DFT results

α-Ti in P63/mmc, -0.5% biaxial strain in the (11-20) plane by DFT (PBEsol) => computed E_g 0.00 eV [measured: unstrained Ti (P63/mmc): band gap 0 eV (a metal, no gap)]